DFT results

Q: What does GGA-PBEsol give for HfO2 in P42/nmc (+2% uniaxial strain along [001], other dimensions held)?
A: The strain energy per atom is 3.916 meV per atom and the longitudinal stress in uniaxial tension (+) or compression (−) is 6.044 GPa.

Q: What does GGA-PBEsol give for Cd5ZnP2BiAs in Amm2, orthorhombic?
A: The E_f is 0.08 eV/atom.

Q: What does LDA give for a free-standing 2D crystal of BiLiBr4 (in-plane strain: -0.5%, biaxial)?
A: The calculated minimum direct energy gap is 2.696 eV.

Q: What does optB88-vdW give for In2NAs in R3m?
A: The density of states within about 0.2 eV of the Fermi energy is 0.201 states/eV per atom and the average vF is 3.634 10⁵ m/s.

Task: estimate the LDA result for Ni2CoMn in Pmmm, orthorhombic (-2.4% (001) biaxial strain) (remark: not the ground state).
Answer: calculated electronic band gap 0.00 eV

Task: estimate the PET-OMAD-S (machine-learned potential) result for PdAu2In3 in Cmmm (-1% biaxial strain in the (100) plane) (remark: doubtful: it relaxed to a cell whose proportions differ from the given one's by over 8%).
Answer: average volume per atom 20.3 Å3/atom

Q: What does GGA-PBEsol give for a free-standing 2D crystal of SnS2 (in-plane strain: +4.5%, biaxial)?
A: The calculated minimum direct energy gap is 1.745 eV.

Task: estimate the GGA-PBEsol result for CrNbCSi in R3m (at 1.5 GPa).
Answer: average volume per atom 12.1 Å3/atom